{"compound": "Mn4Fe2GeSi", "space_group": "#115", "system": "Ga_Ge, 1-in-4 replacement", "method": "PBEsol+DMFT", "max. long-lived d moment (PM state) [μ_B]": 2.427, "largest instantaneous d-electron local moment [μ_B]": 2.841}
{"compound": "B2 TiCo", "space_group": "#221", "system": "Pt_Ti, 1-in-16 replacement", "method": "PBEsol+DMFT", "max. long-lived d moment (PM state) [μ_B]": 0.500, "largest instantaneous d-electron local moment [μ_B]": 1.618}
{"compound": "MnV3Cr3Ru", "space_group": "Pmmm", "method": "PBEsol+DMFT", "max. long-lived d moment (PM state) [μ_B]": 0.303, "largest instantaneous d-electron local moment [μ_B]": 2.014, "m*/m_band": 1.285}
{"compound": "TaVGe", "space_group": "#62", "method": "PBEsol+DMFT", "max. long-lived d moment (PM state) [μ_B]": 0.095, "largest instantaneous d-electron local moment [μ_B]": 1.807, "m*/m_band": 1.137}
{"compound": "Co3Pt4Ni2", "system": "(100)-oriented film, with a thickness of about 8 Å, orientation given in the ordered crystal's own axes", "method": "PBEsol+DMFT", "max. long-lived d moment (PM state) [μ_B]": 1.745, "largest instantaneous d-electron local moment [μ_B]": 1.971, "m*/m_band": 3.560}
{"compound": "ScVAu4", "space_group": "#123", "system": "neutral v_Sc, supercell of 24 atoms", "method": "PBEsol+DMFT", "max. long-lived d moment (PM state) [μ_B]": 2.637, "largest instantaneous d-electron local moment [μ_B]": 3.014}
{"compound": "Ni2SnS4", "space_group": "#227", "method": "PBEsol+DMFT", "max. long-lived d moment (PM state) [μ_B]": 0.634, "largest instantaneous d-electron local moment [μ_B]": 1.200, "m*/m_band": 2.217}
{"compound": "NbRuCoAg", "space_group": "#47", "method": "PBEsol+DMFT", "max. long-lived d moment (PM state) [μ_B]": 0.693, "largest instantaneous d-electron local moment [μ_B]": 1.735}
{"compound": "VMnFeAl", "space_group": "F-43m", "system": "(110) surface, 4.0 Å film", "method": "PBEsol+DMFT", "max. long-lived d moment (PM state) [μ_B]": 2.629, "largest instantaneous d-electron local moment [μ_B]": 3.046}
{"compound": "Mg4ZrNb3N8", "space_group": "#166", "system": "neutral V_Mg (site 1 of 2), supercell of 32 atoms", "method": "PBEsol+DMFT", "max. long-lived d moment (PM state) [μ_B]": 0.104, "largest instantaneous d-electron local moment [μ_B]": 1.538}
{"compound": "MnPd4", "space_group": "I4/m", "method": "PBEsol+DMFT", "remark": "not the ground state", "max. long-lived d moment (PM state) [μ_B]": 4.148, "largest instantaneous d-electron local moment [μ_B]": 4.219}
{"compound": "MnFe6Co7", "space_group": "#10", "system": "Ag_Fe (site 1 of 3), doped with 16.7% silver", "method": "PBEsol+DMFT", "max. long-lived d moment (PM state) [μ_B]": 3.002, "largest instantaneous d-electron local moment [μ_B]": 3.305}
{"compound": "HfFe4Pt", "space_group": "F-43m", "system": "V substituting for Hf, 1 in 4", "method": "PBEsol+DMFT", "max. long-lived d moment (PM state) [μ_B]": 1.462, "largest instantaneous d-electron local moment [μ_B]": 2.195}
{"compound": "MnN", "space_group": "Fm-3m", "method": "PBEsol+DMFT", "remark": "not the ground state", "max. long-lived d moment (PM state) [μ_B]": 2.987, "largest instantaneous d-electron local moment [μ_B]": 3.298}
{"compound": "PdTl2Cl6 (111)", "space_group": "#225", "system": "slab thickness = 11.2 Å", "method": "PBEsol+DMFT", "max. long-lived d moment (PM state) [μ_B]": 0.030, "largest instantaneous d-electron local moment [μ_B]": 1.068}
{"compound": "MnFe3Co2 (010)", "space_group": "#65", "system": "slab thickness = 11.9 Å", "method": "PBEsol+DMFT", "max. long-lived d moment (PM state) [μ_B]": 3.143, "largest instantaneous d-electron local moment [μ_B]": 3.407}